According to DFT-r2SCAN, Hf₆PtSb₂ [P6̄2m, No. 189] has a zz component of the Pt electric-field-gradient tensor in its principal axis system of 29.9 ×10²¹ V/m², a Pt quadrupolar asymmetry parameter ηQ of 0.00, a zz component of the Sb electric-field-gradient tensor in its principal axis system of -0.53 ×10²¹ V/m², a size of the Sb NMR quadrupolar coupling CQ of 6.90 MHz and a highest-frequency Sb NQR line of 2.07 MHz. According to DFT-r2SCAN, V₂IrGa [Immm, No. 71] has a zz component of the Ir electric-field-gradient tensor in its principal axis system of 32.1 ×10²¹ V/m² and an Ir quadrupolar asymmetry parameter ηQ of 0.39. According to r2SCAN+rVV10, Cs3CaHg2Cl9 [P-3m1] has a zz component of the Hg electric-field-gradient tensor in its principal axis system of -0.074 ×10²¹ V/m² and a Hg quadrupolar asymmetry parameter ηQ of 0.00. At the DFT-r2SCAN level, Zr₂IrGe [P2₁/m, No. 11] shows a zz component of the Ir electric-field-gradient tensor in its principal axis system of 9.18 ×10²¹ V/m², an Ir quadrupolar asymmetry parameter ηQ of 0.30, a size of the Ir NMR quadrupolar coupling CQ of 181 MHz and a highest-frequency Ir NQR line of 91.9 MHz. According to r2SCAN+U, HgCo(CO₃)₂ [R3̄, No. 148] has a zz component of the Hg electric-field-gradient tensor in its principal axis system of -6.29 ×10²¹ V/m², a Hg quadrupolar asymmetry parameter ηQ of 0.00, a size of the Hg NMR quadrupolar coupling CQ of 58.9 MHz and a highest-frequency Hg NQR line of 29.4 MHz. According to DFT-r2SCAN, LaY2Mg3Ir2Pd [Amm2] has a zz component of the Ir electric-field-gradient tensor in its principal axis system of 17.9 ×10²¹ V/m², an Ir quadrupolar asymmetry parameter ηQ of 0.85, a size of the Ir NMR quadrupolar coupling CQ of 354 MHz and a highest-frequency Ir NQR line of 197 MHz. According to DFT-r2SCAN, MgHgS₂ [Pmc2₁, No. 26] has a zz component of the Hg electric-field-gradient tensor in its principal axis system of -2.71 ×10²¹ V/m² and a Hg quadrupolar asymmetry parameter ηQ of 0.04. According to DFT-r2SCAN, MgPtSn [Pnma] has a zz component of the Pt electric-field-gradient tensor in its principal axis system of 14.8 ×10²¹ V/m² and a Pt quadrupolar asymmetry parameter ηQ of 0.91. According to DFT-r2SCAN, Ba₂Rh₃PtSn₄ [P4̄m2, No. 115] has a zz component of the Pt electric-field-gradient tensor in its principal axis system of 16.3 ×10²¹ V/m² and a Pt quadrupolar asymmetry parameter ηQ of 0.00. At the DFT-r2SCAN level, Mg₂PtCu [I4̄m2, No. 119] shows a zz component of the Pt electric-field-gradient tensor in its principal axis system of -15.8 ×10²¹ V/m² and a Pt quadrupolar asymmetry parameter ηQ of 0.00. At the DFT-r2SCAN level, Ti₈IrPd₃ [P4/mmm, No. 123] shows a zz component of the Ir electric-field-gradient tensor in its principal axis system of -14.3 ×10²¹ V/m², an Ir quadrupolar asymmetry parameter ηQ of 0.00, a size of the Ir NMR quadrupolar coupling CQ of 282 MHz and a highest-frequency Ir NQR line of 141 MHz. At the DFT-r2SCAN level, ZrRhPtAu [Pmmm, No. 47] shows a zz component of the Pt electric-field-gradient tensor in its principal axis system of 11.7 ×10²¹ V/m², a Pt quadrupolar asymmetry parameter ηQ of 0.86, a zz component of the Au electric-field-gradient tensor in its principal axis system of -7.84 ×10²¹ V/m², an Au quadrupolar asymmetry parameter ηQ of 0.34, a size of the Au NMR quadrupolar coupling CQ of 104 MHz and a highest-frequency Au NQR line of 52.8 MHz. According to r2SCAN+rVV10, NaAuI2 [R-3m] has a zz component of the Au electric-field-gradient tensor in its principal axis system of -37.4 ×10²¹ V/m² and an Au quadrupolar asymmetry parameter ηQ of 0.00. At the DFT-r2SCAN level, CoRuIr [Imm2, No. 44] shows a zz component of the Ir electric-field-gradient tensor in its principal axis system of -6.00 ×10²¹ V/m², an Ir quadrupolar asymmetry parameter ηQ of 0.25, a size of the Ir NMR quadrupolar coupling CQ of 118 MHz and a highest-frequency Ir NQR line of 59.8 MHz. At the DFT-r2SCAN level, BaNi₂Ir [R3̄m, No. 166] shows a zz component of the Ni electric-field-gradient tensor in its principal axis system of -0.48 ×10²¹ V/m². According to DFT-r2SCAN, Sr2Pt2Au [Immm] has a zz component of the Pt electric-field-gradient tensor in its principal axis system of 33.2 ×10²¹ V/m² and a Pt quadrupolar asymmetry parameter ηQ of 0.65. According to DFT-r2SCAN, NiIrGe₂ [Pmn2₁, No. 31] has a zz component of the Ir electric-field-gradient tensor in its principal axis system of 14.4 ×10²¹ V/m² and an Ir quadrupolar asymmetry parameter ηQ of 0.08. At the DFT-r2SCAN level, PtAl [C2/m, No. 12] shows a zz component of the Pt electric-field-gradient tensor in its principal axis system of -11.6 ×10²¹ V/m² and a Pt quadrupolar asymmetry parameter ηQ of 0.98. At the DFT-r2SCAN level, Li₂MnVSe₄ [P2/m, No. 10] shows a zz component of the Mn electric-field-gradient tensor in its principal axis system of 0.76 ×10²¹ V/m², a Mn quadrupolar asymmetry parameter ηQ of 0.06, a size of the Mn NMR quadrupolar coupling CQ of 6.04 MHz, a highest-frequency Mn NQR line of 1.81 MHz, a zz component of the V electric-field-gradient tensor in its principal axis system of -4.55 ×10²¹ V/m² and a V quadrupolar asymmetry parameter ηQ of 0.61. At the DFT-r2SCAN level, SrAuGe [Pmmm, No. 47] shows a zz component of the Au electric-field-gradient tensor in its principal axis system of 44.0 ×10²¹ V/m², an Au quadrupolar asymmetry parameter ηQ of 0.22, a size of the Au NMR quadrupolar coupling CQ of 581 MHz, a highest-frequency Au NQR line of 293 MHz and a Ge quadrupolar asymmetry parameter ηQ of 0.45. According to DFT-r2SCAN, LaIr₂Ge₂ [I4/mmm, No. 139] has a zz component of the Ir electric-field-gradient tensor in its principal axis system of -6.70 ×10²¹ V/m² and an Ir quadrupolar asymmetry parameter ηQ of 0.00. According to DFT-r2SCAN, FePd₂Pt [P4/mmm, No. 123] has a zz component of the Pt electric-field-gradient tensor in its principal axis system of -2.21 ×10²¹ V/m² and a Pt quadrupolar asymmetry parameter ηQ of 0.00. According to DFT-r2SCAN, Mg₃Ir₂PdIn₃ [P6̄2m, No. 189] has a zz component of the Ir electric-field-gradient tensor in its principal axis system of 3.36 ×10²¹ V/m² and an Ir quadrupolar asymmetry parameter ηQ of 0.00. According to DFT-r2SCAN, Pt₂CuZn₆ [C2/m, No. 12] has a zz component of the Pt electric-field-gradient tensor in its principal axis system of -3.40 ×10²¹ V/m² and a Pt quadrupolar asymmetry parameter ηQ of 0.74.